Task: estimate the r2SCAN meta-GGA result for TaNbRu2 [I4/mmm].
Answer: density 12.55 g/cm³, cohesive energy 7.04 eV/atom and states at Fermi level 1.006 per eV per atom

Task: estimate the r2SCAN meta-GGA result for ScRu3Ge [P4/nmm].
Answer: density 8.92 g/cm³, energy above competing phases 110 meV/atom, cohesive energy 5.76 eV/atom and states at Fermi level 0.67 per eV per atom

Task: estimate the r2SCAN meta-GGA result for MoCoPt2 [P6_3/mmc].
Answer: density 15.00 g/cm³, energy above competing phases 285 meV/atom, cohesive energy 5.43 eV/atom and states at Fermi level 0.55 per eV per atom

Task: estimate the r2SCAN meta-GGA result for Au2AgGa [Pmc2_1].
Answer: density 13.38 g/cm³, energy above competing phases 14 meV/atom, cohesive energy 3.27 eV/atom and states at Fermi level 0.26 per eV per atom